the aqueous reaction H2O2 + Si(SiH3)3(OSiH3) → H2O + Si(SiH3)2(OSiH3)2, undissociated molecules at 1 mol/L in pure water, no explicit solvent
functional: DLPNO-CCSD(T)/CBS//B3LYP-D4 plus ωB97M-V/SMD solvation
remark: checked against only a few measurements
Gibbs energy of reaction at 25 °C: -525.7 kJ/mol

the aqueous reaction H2O2 + Si(OH)(SiH3)2(OSiH3) → H2O + Si(OH)(SiH3)(OSiH3)2, undissociated molecules at 1 mol/L in pure water, no explicit solvent
functional: ωB97M-V/C-PCM//B3LYP-D4
remark: checked against only a few measurements
Gibbs energy of reaction at 25 °C: -548.1 kJ/mol

reaction HF + Zn(OH)(OGa(OH)2(H2O))(H2O)2 → GaF(OH)2(H2O) + Zn(OH)2(H2O)2 in water, 1 M undissociated species in pure water, implicit solvent only
functional: PBE0-D3(BJ)/SMD//B3LYP-D4
remark: checked against only a few measurements; the continuum hydrates HF too weakly
Gibbs energy of reaction at 25 °C: 30.5 kJ/mol

the aqueous reaction H2O2 + GeCl(OH)3 → HCl + Ge(OH)3(OOH), undissociated molecules at 1 mol/L in pure water, no explicit solvent
functional: PBE0-D3(BJ)/SMD//B3LYP-D4
remark: checked against only a few measurements
Gibbs energy of reaction at 25 °C: 53.5 kJ/mol